SrTa$_{19}$Ru$_{10}$ [P4/mmm]
functional: r²SCAN
remark: the magnetic order is undecided
largest atomic magnetic moment: 0.21 μB
saturation magnetisation μ_0M_s: 0.01 T
absolute spin polarisation at the Fermi level: 13 %
energetic preference for ferromagnetism over the lowest-lying alternative ordering: -4 meV per magnetic atom

Ag5Nb4O12 [C2/m]
functional: r²SCAN
remark: the magnetic order is undecided
largest atomic magnetic moment: 0.12 μB
saturation magnetisation μ_0M_s: 0.03 T
absolute spin polarisation at the Fermi level: 49 %

Ti$_{6}$NiCd$_{2}$ [I4/mmm]
functional: r²SCAN
remark: the magnetic order is undecided
largest atomic magnetic moment: 0.22 μB
saturation magnetisation μ_0M_s: 0.00 T
absolute spin polarisation at the Fermi level: 0.00 %
energetic preference for ferromagnetism over the lowest-lying alternative ordering: -1.6 meV per magnetic atom

Ru$_{9}$Al$_{7}$ [Pm-3m]
functional: GGA-PBEsol
largest atomic magnetic moment: 0.96 μB
saturation magnetisation μ_0M_s: 0.00 T
absolute spin polarisation at the Fermi level: 0.00 %
energetic preference for ferromagnetism over the lowest-lying alternative ordering: -39 meV per magnetic atom

MnHf$_{29}$N$_{40}$ [Cm]
functional: r²SCAN
remark: the magnetic order is undecided
largest atomic magnetic moment: 2.59 μB
saturation magnetisation μ_0M_s: 0.04 T
energetic preference for ferromagnetism over the lowest-lying alternative ordering: 0.0 meV per magnetic atom

SrGd$_{3}$YSi$_{3}$O$_{13}$ [P6$_{3}$]
functional: r²SCAN
remark: the magnetic order is undecided
largest atomic magnetic moment: 6.84 μB
saturation magnetisation μ_0M_s: 0.00 T
energetic preference for ferromagnetism over the lowest-lying alternative ordering: -1 meV per magnetic atom

Mg$_{7}$Co$_{2}$O$_{9}$ [Fm-3m]
functional: r²SCAN+U
largest atomic magnetic moment: 2.61 μB
saturation magnetisation μ_0M_s: 0.00 T
energetic preference for ferromagnetism over the lowest-lying alternative ordering: -7 meV per magnetic atom

LaYb3H9 [P3m1]
functional: r²SCAN
remark: the magnetic order is undecided
largest atomic magnetic moment: 0.24 μB
saturation magnetisation μ_0M_s: 0.05 T
absolute spin polarisation at the Fermi level: 72 %
energetic preference for ferromagnetism over the lowest-lying alternative ordering: 0.0 meV per magnetic atom

NiRh3 [I4/mmm]
functional: r²SCAN
largest atomic magnetic moment: 0.95 μB
saturation magnetisation μ_0M_s: 0.39 T
absolute spin polarisation at the Fermi level: 33 %
energetic preference for ferromagnetism over the lowest-lying alternative ordering: 66 meV per magnetic atom

KBa$_{8}$Cu$_{3}$(AsO$_{4}$)$_{7}$(SO$_{4}$) [P1]
functional: r²SCAN+U
remark: the magnetic order is undecided
largest atomic magnetic moment: 0.71 μB
saturation magnetisation μ_0M_s: 0.01 T
energetic preference for ferromagnetism over the lowest-lying alternative ordering: -5.8 meV per magnetic atom

FeZr6Br12 [R-3]
functional: r²SCAN+rVV10
remark: the magnetic order is undecided
largest atomic magnetic moment: 0.77 μB
saturation magnetisation μ_0M_s: 0.04 T
absolute spin polarisation at the Fermi level: 73 %
energetic preference for ferromagnetism over the lowest-lying alternative ordering: 3 meV per magnetic atom

Ba$_{4}$AsSe$_{3}$ [I4/mmm]
functional: r²SCAN+rVV10
remark: the magnetic order is undecided
largest atomic magnetic moment: 0.55 μB
saturation magnetisation μ_0M_s: 0.00 T
absolute spin polarisation at the Fermi level: 0.00 %
energetic preference for ferromagnetism over the lowest-lying alternative ordering: -3 meV per magnetic atom

NiFeTi$_{2}$O$_{6}$ [P-1]
functional: r²SCAN+U
largest atomic magnetic moment: 3.41 μB
saturation magnetisation μ_0M_s: 0.00 T
energetic preference for ferromagnetism over the lowest-lying alternative ordering: -2 meV per magnetic atom

Fe$_{2}$Co$_{9}$Ru [P-3m1]
functional: r²SCAN
largest atomic magnetic moment: 3.00 μB
saturation magnetisation μ_0M_s: 2.02 T
absolute spin polarisation at the Fermi level: 50 %
energetic preference for ferromagnetism over the lowest-lying alternative ordering: 123 meV per magnetic atom

La3Ge2Si [Pnma]
functional: r²SCAN
largest atomic magnetic moment: 0.07 μB
saturation magnetisation μ_0M_s: 0.00 T
absolute spin polarisation at the Fermi level: 0.00 %
energetic preference for ferromagnetism over the lowest-lying alternative ordering: -5 meV per magnetic atom

LiVSiS$_{3}$ [P-31m]
functional: r²SCAN+rVV10
largest atomic magnetic moment: 2.34 μB
saturation magnetisation μ_0M_s: 0.00 T
energetic preference for ferromagnetism over the lowest-lying alternative ordering: -175 meV per magnetic atom